DFT results

DFT (PBEsol) predicts that the band of the Si-Cl stretch of Cl bonded to Si (mixed with the motion of the slab's own bonds; one mode per cell) at the reacting site before the step Cl* + H* → HCl(g) (with both atoms from the first of two neighbouring top atoms that aren't dimerised (SiH-Cl and SiH-H); each site atom also has an outer H) on Si(001)-2×1 with adsorbed H on all spectator sites (lateral cell size 2.4 nm²) has a harmonic frequency of 521 cm⁻¹.